Calculated properties

PET-OMAD-S (machine-learned potential) predicts that ZnPbTe₂ (R3m, #160) (remark: doubtful: the cell is unstable against strain in DFT) has a stiffness matrix element C11 of 46.45 GPa, a stiffness matrix element C12 of 21.12 GPa, a stiffness matrix element C13 of 15.97 GPa, a stiffness matrix element C33 of 43.52 GPa and a stiffness matrix element C44 of -10.84 GPa.